compound, space group, theory, remark, max. atomic moment [Bohr magnetons], saturation magnetisation μ_0M_s [T], magnitude of the spin polarisation P at the Fermi energy [%], energetic preference for ferromagnetism over the lowest-lying alternative ordering [meV per magnetic atom]
TiFe4ZnSi2, P4/mmm, r²SCAN, the magnetic order is undecided, 1.48, 0.14, 14, -19
CoCuNi2, Fm-3m, r²SCAN, -, 2.13, 0.83, 66, 35